## Ba3CaP2O [P4/mmm]
DFT (LDA) results
density of states within about 0.2 eV of the Fermi level: 0.230 states/eV per atom

## VZn3 [Pm-3m]
SCAN results
density of states within about 0.2 eV of the Fermi level: 0.438 states/eV per atom
mean Fermi velocity: 3.997 10⁵ m/s

## orthorhombic vanadium silicide VSi [Cmmm]
DFT-PBE results
density of states within about 0.2 eV of the Fermi level: 0.738 states/eV per atom

## tetragonal Th3Al2 intermetallic [P4/mbm], (001) plane strained biaxially by -1.5%
DFT-PBEsol results
density of states within about 0.2 eV of the Fermi level: 1.166 states/eV per atom
energy relative to the unstrained cell: 4.753 meV/atom
mean in-plane stress, positive in tension: -1.757 GPa

## hexagonal AlPN2 [P-6m2], constrained to the AlBN2 lattice
vdW-DF-cx results
density of states within about 0.2 eV of the Fermi level: 0.324 states/eV per atom
mean Fermi velocity: 6.831 10⁵ m/s

## hexagonal VSi2
WC results
density of states within about 0.2 eV of the Fermi level: 0.579 states/eV per atom

## TiNbAl4 [Amm2]
DFT-r2SCAN results
density of states within about 0.2 eV of the Fermi level: 0.379 states/eV per atom

## trigonal SbTaAs2Cl2 [P3m1], pressure: 2 GPa
DFT-PBE results
density of states within about 0.2 eV of the Fermi level: 0.758 states/eV per atom

## VS2, sheet
vdW-DF results
remark: doubtful
density of states within about 0.2 eV of the Fermi level: 0.448 states/eV per atom
mean in-plane Young's modulus of the sheet: 56.10 N/m
largest spin moment on one atom: 1.037 μB

## hexagonal Fe6GaSn intermetallic [P-6m2], magnetic ordering: ferromagnetic
DFT (LDA) results
density of states within about 0.2 eV of the Fermi level: 0.573 states/eV per atom
spin polarisation near the Fermi level: -29.84 %
largest spin moment on one atom: 2.151 μB

## tetragonal TiNi2AuZn2 intermetallic [P4mm], (100) plane strained biaxially by -0.8%
optB86b-vdW results
density of states within about 0.2 eV of the Fermi level: 0.744 states/eV per atom

## CoIr2Si6 [Immm]
DFT (LDA) results
density of states within about 0.2 eV of the Fermi level: 0.353 states/eV per atom

## trigonal AuNiPdSn intermetallic [P3m1], (11-20) plane strained biaxially by -1.2%
DFT-PBE results
density of states within about 0.2 eV of the Fermi level: 0.526 states/eV per atom
mean Fermi velocity: 4.668 10⁵ m/s
energy relative to the unstrained cell: 1.088 meV/atom
mean in-plane stress, positive in tension: -0.804 GPa

## PtIr2Al6 [Pmmm], +1% biaxial strain in the (001) plane
DFT-PBE results
density of states within about 0.2 eV of the Fermi level: 0.409 states/eV per atom

## rhombohedral NiCuAl2 intermetallic [R3m]
DFT-r2SCAN results
density of states within about 0.2 eV of the Fermi level: 0.440 states/eV per atom
mean Fermi velocity: 5.384 10⁵ m/s

## trigonal ScBP2 [P-3m1]
DFT-PBEsol results
density of states within about 0.2 eV of the Fermi level: 0.270 states/eV per atom